Si adatom on V(110) by GGA-PBEsol -> distance to the nearest V atom (at its lowest site) 2.34 Å, height above the clean surface's outermost atom (at its lowest site) 1.57 Å, Bader charge (at its lowest site) -0.69 e, magnitude of its Hirshfeld spin moment (at its lowest site) 0.00 μB